Computed values

According to r²SCAN, NaMg₂(SeO₃)₂(OH) (Pnma) has a size of the H NMR quadrupolar coupling CQ of 0.307 MHz and a highest H NQR frequency of 0.232 MHz.
At the r²SCAN level, Ba2Pt3RuO12 (R-3m) shows a size of the Ru NMR quadrupolar coupling CQ of 33.8 MHz and a highest Ru NQR frequency of 10.2 MHz.
According to r²SCAN+rVV10, Ba₂CaAg₃Bi₄ (P4̄m2) has a size of the Ca NMR quadrupolar coupling CQ of 0.591 MHz and a highest Ca NQR frequency of 0.127 MHz.
According to r²SCAN, La₁₀Ge₃Bi₃ (P6̄2m) has a size of the Bi NMR quadrupolar coupling CQ of 188 MHz and a highest Bi NQR frequency of 31.4 MHz.
At the r²SCAN+U level, SrBiCoRuO₆ (Pc) shows a size of the Bi NMR quadrupolar coupling CQ of 208 MHz, a highest Bi NQR frequency of 34.1 MHz, an EFG Vzz (Co) of 9.01 ×10²¹ V/m², a η of the EFG at Co of 0.51, a size of the Co NMR quadrupolar coupling CQ of 91.5 MHz and a highest Co NQR frequency of 19.1 MHz.
At the r²SCAN level, SrPdIn5 (P4/mmm) shows a size of the Pd NMR quadrupolar coupling CQ of 11.5 MHz and a highest Pd NQR frequency of 3.44 MHz.
According to r²SCAN, LaY₄Sc (C2/m) has a size of the Sc NMR quadrupolar coupling CQ of 7.15 MHz and a highest Sc NQR frequency of 1.52 MHz.
According to r²SCAN+rVV10, Rb₃NbBr₈ (P6₃mc) has a size of the Nb NMR quadrupolar coupling CQ of 10.4 MHz and a highest Nb NQR frequency of 1.73 MHz.
According to r²SCAN, PrRuGe (P4/nmm) has a size of the Ge NMR quadrupolar coupling CQ of 3.16 MHz and a highest Ge NQR frequency of 0.526 MHz.
At the r²SCAN level, Ti2Au8Zn (C2/m) shows a size of the Zn NMR quadrupolar coupling CQ of 13.5 MHz and a highest Zn NQR frequency of 3.94 MHz.
According to r²SCAN, CoNi₂Cu (Pmmm) has a size of the Ni NMR quadrupolar coupling CQ of 5.21 MHz, a highest Ni NQR frequency of 2.76 MHz, an EFG Vzz (Cu) of -0.44 ×10²¹ V/m², a η of the EFG at Cu of 0.27, a size of the Cu NMR quadrupolar coupling CQ of 2.32 MHz and a highest Cu NQR frequency of 1.17 MHz.
According to r²SCAN, ZrZnGa₆ (Cmmm) has a size of the Zn NMR quadrupolar coupling CQ of 13.5 MHz and a highest Zn NQR frequency of 3.93 MHz.